Simulation summary

crystal, symmetry, theory, result, experiment
Rb7Fe2F11, "Cmmm, no. 65", r2SCAN+U, volume 19.3 Å³/atom, -
YOBr, "P4/nmm, no. 129", r2SCAN+D4, density 5.00 g/cm³; energy above competing phases -98 meV/atom, -
Ba2Tb2(CN2)5, "Cmcm, no. 63", r2SCAN+rVV10, density 3.71 g/cm³; energy above competing phases 69 meV/atom, -
Ba(OH)2, "Imm2, no. 44", r2SCAN+rVV10, density 4.22 g/cm³; energy above competing phases 136 meV/atom; cohesive energy 4.37 eV/atom, Ba(OH)2 (rhombic): density = 4.5 g/cm³ (293 K)